Computed values

DFT (r2SCAN) run on Rb3(OH)3·2H2O [Pm] finished: mass density = 3.01 g/cc, energy relative to competing phases = 10 meV atom⁻¹, cohesive energy per atom = 3.49 eV atom⁻¹
r2SCAN+D4 run on (AsCl3)(BrCl) [P1] finished: mass density = 2.57 g/cc, energy relative to competing phases = 34 meV atom⁻¹
DFT (PBEsol) run on monoclinic CuF2 finished: mass density = 4.90 g/cc; vs measured: density 4.85 g/cm³
DFT (r2SCAN) run on BaCuTh2S5 [I4/mcm] finished: mass density = 6.61 g/cc, energy relative to competing phases = 129 meV atom⁻¹, cohesive energy per atom = 5.63 eV atom⁻¹, D(E_F) = 0.24 per eV per atom
DFT (r2SCAN) run on UTa4C5 [I4/m] finished: mass density = 14.27 g/cc, energy relative to competing phases = 43 meV atom⁻¹, cohesive energy per atom = 8.15 eV atom⁻¹, D(E_F) = 0.40 per eV per atom
DFT (r2SCAN) run on ThNbO4F [C2/c] finished: mass density = 6.18 g/cc, energy relative to competing phases = 243 meV atom⁻¹, cohesive energy per atom = 6.87 eV atom⁻¹
r2SCAN+rVV10 run on KInGeTe4 [I-4] finished: mass density = 4.74 g/cc, energy relative to competing phases = 45 meV atom⁻¹, cohesive energy per atom = 3.00 eV atom⁻¹
DFT (r2SCAN) run on Sr3Ga2As4 [C2/c] finished: mass density = 4.78 g/cc, energy relative to competing phases = -6 meV atom⁻¹, cohesive energy per atom = 3.56 eV atom⁻¹; vs measured: density 4.847 g/cm³ (single crystal, 200 K, calculated from X-ray cell)
DFT (r2SCAN) run on MnO [P21/c] finished: mass density = 4.74 g/cc, energy relative to competing phases = 70 meV atom⁻¹, cohesive energy per atom = 4.88 eV atom⁻¹; vs measured: MnO (NaCl type, Fm-3m): cohesive energy 218.6 kcal/mol, or 4.74 eV per atom; MnO (manganosite, Fm-3m): density 5.364 g/cm³
DFT (r2SCAN) run on AgCuF3 [I4/mcm] finished: mass density = 6.27 g/cc, cohesive energy per atom = 3.43 eV atom⁻¹, D(E_F) = 0.213 per eV per atom
DFT (r2SCAN) run on Li7N2Cl [Cmcm] finished: mass density = 1.69 g/cc, energy relative to competing phases = 26 meV atom⁻¹, cohesive energy per atom = 2.95 eV atom⁻¹
DFT (r2SCAN) run on Heusler Co2MnSb [Fm-3m] finished: mass density = 9.18 g/cc, energy relative to competing phases = -22 meV atom⁻¹, cohesive energy per atom = 3.97 eV atom⁻¹, D(E_F) = 0.20 per eV per atom